crystal; system; method; remark; result
gas-phase dissociation BEt2Cl → BEt2 + Cl; -; PBE0-D3(BJ)//ωB97X-D3(BJ); not checked against measurements; bond dissociation energy D_0 5.29 eV
Ge-Ge bond-breaking attack of HF2⁻(aq) on the Ge(GeH3)F2-GeH3 cluster model of germanium; microsolvated by 3 extra waters, 1 mol/L etchant, associative route; LC-ωPBE-D3(BJ)/SMD//B3LYP-D4; "this method missed its lab check; no saddle was found, so a constrained structure stands in for it"; ΔG at 25 °C from the separated reactants to the first transition state (Ge–F bond formation with hydrogen transfer) 40.4 kJ/mol